Calculations on Nb-doped MoSe2 (10^20.6 cm⁻³) grown at 800 °C with an anion share of 0.3 with r2SCAN (remark: an upper limit) yield a log10 of the compensating charge per cm³ of 12.